Calculations on Yb2InN [Cmcm] with DFT (r2SCAN) yield a crystal density of 9.77 g cm⁻³, an E_compound − E_competing phases of -8 meV per atom, an atomisation energy per atom of 3.91 eV per atom and a DOS at the Fermi level of 1.85 per eV per atom.
Calculations on PdCaH [P4/mmm] with linear response in r2SCAN yield a λep (r2SCAN) of 0.38.